LaPdPtGe2 in I-4m2
functional: r2SCAN+SOC
DOS within ~0.2 eV of EF: 0.564 states/eV per atom